Calculated properties

Co5AlTe2 (I4/mmm)
functional: r²SCAN
shear modulus G: 21 GPa
E-modulus: 52 GPa

Si3C5 (P-43m)
functional: r²SCAN+rVV10
shear modulus G: 233 GPa
E-modulus: 536 GPa